Computed values

## unsupported (112) nanosheet comprising 6 cationic layers of t-ZrO₂ (P42/nmc), orientation given in the axes of a 3.6 × 3.6 × 5.2 Å cell, both faces clean, constrained to its original symmetry
r²SCAN+rVV10 results
remark: not checked against measurements; keeps its phase only while its symmetry is held
effective CN in cation plane 1, numbered from the surface inward and averaged over both faces: 5.0
effective CN in cation plane 2, numbered from the surface inward and averaged over both faces: 7.0
effective CN in cation plane 3, numbered from the surface inward and averaged over both faces: 7.0

## a free-standing (111) film of 3 cation layers cut from cubic (Fm-3m) HfO2, bare, held to its symmetry
r²SCAN+rVV10 results
remark: not checked against measurements; keeps its phase only while its symmetry is held
effective CN in cation plane 1, numbered from the surface inward and averaged over both faces: 7.0
effective CN in cation plane 2, numbered from the surface inward and averaged over both faces: 8.0

## a free-standing (110) film of 6 cation layers cut from tetragonal (P42/nmc) Hf0.5Zr0.5O2, indexed on a 3.6 × 3.6 × 5.2 Å cell, Hf and Zr in alternate planes, in-plane lattice relaxed, with areas as cut, bare
r²SCAN+rVV10 results
remark: not checked against measurements
effective CN in cation plane 1, numbered from the surface inward and averaged over both faces: 4.9
effective CN in cation plane 2, numbered from the surface inward and averaged over both faces: 6.5
effective CN in cation plane 3, numbered from the surface inward and averaged over both faces: 7.0

## a free-standing (110) film of 7 cation layers cut from rock salt (Fm-3m) MgO, bare
r²SCAN+rVV10 results
remark: not checked against measurements
effective CN in cation plane 1, numbered from the surface inward and averaged over both faces: 3.9
effective CN in cation plane 2, numbered from the surface inward and averaged over both faces: 5.9
effective CN in cation plane 3, numbered from the surface inward and averaged over both faces: 6.0
effective CN in cation plane 4, numbered from the surface inward and averaged over both faces: 6.0

## free-standing (001)-cut slab of Pbca TiO₂ (brookite) containing 6 layers of metal atoms, indexing cell: 9.2 × 5.4 × 5.1 Å, surface substitution: O → 2 F, count on each face: 2 per 50 Å² cell
r²SCAN+rVV10 results
remark: not checked against measurements
effective coordination number CN_eff for cation plane 1, starting from the termination with the higher vacuum level: 4.8
effective coordination number CN_eff for cation plane 2, starting from the termination with the higher vacuum level: 5.7
effective coordination number CN_eff for cation plane 3, starting from the termination with the higher vacuum level: 5.8
effective coordination number CN_eff for cation plane 4, starting from the termination with the higher vacuum level: 5.7
effective coordination number CN_eff for cation plane 5, starting from the termination with the higher vacuum level: 5.6
effective coordination number CN_eff for cation plane 6, starting from the termination with the higher vacuum level: 4.7

## unsupported 7-cation-layer slab model of the rutile (P42/mnm) SnO₂ (001) surface, bare surfaces
r²SCAN+rVV10 results
remark: not checked against measurements
effective CN in cation plane 1, numbered from the surface inward and averaged over both faces: 4.0
effective CN in cation plane 2, numbered from the surface inward and averaged over both faces: 5.9
effective CN in cation plane 3, numbered from the surface inward and averaged over both faces: 6.0
effective CN in cation plane 4, numbered from the surface inward and averaged over both faces: 6.0

## isolated slab of 8 cation layers cleaved from bulk α-Al₂O₃ (corundum, R-3c) along the (01-12) plane, planes indexed using lattice constants 4.8, 4.8, 13.0 Å, after adsorption of 1 NH₃ on each face of the 24 Å² cell
r²SCAN+rVV10 results
remark: not checked against measurements
effective CN in cation plane 1, numbered from the surface inward and averaged over both faces: 5.3
effective CN in cation plane 2, numbered from the surface inward and averaged over both faces: 5.8
effective CN in cation plane 3, numbered from the surface inward and averaged over both faces: 5.8
effective CN in cation plane 4, numbered from the surface inward and averaged over both faces: 5.8

## substrate-free (100) film of beta-Ga₂O₃ (C2/m) made up of 6 cationic layers, indexed using lattice parameters 12.2, 3.0 and 5.8 Å, 2×1 simulation cell, 2 H₂O per 35 Å² added to each of the two surfaces
r²SCAN+rVV10 results
remark: not checked against measurements; sensitive to the arrangement of H
effective coordination number CN_eff for cation plane 1, starting from the termination with the higher vacuum level: 4.7
effective coordination number CN_eff for cation plane 2, starting from the termination with the higher vacuum level: 4.9
effective coordination number CN_eff for cation plane 3, starting from the termination with the higher vacuum level: 4.9
effective coordination number CN_eff for cation plane 4, starting from the termination with the higher vacuum level: 4.9
effective coordination number CN_eff for cation plane 5, starting from the termination with the higher vacuum level: 4.9
effective coordination number CN_eff for cation plane 6, starting from the termination with the higher vacuum level: 4.8